First-principles data

DFT (LDA) gives titanium antimonide (Ti3Sb) in Pm-3m, cubic a density of electronic states g(E) within roughly 0.2 eV on either side of the Fermi level of 1.556 states/eV per atom and an average vF of 2.265 10⁵ m/s.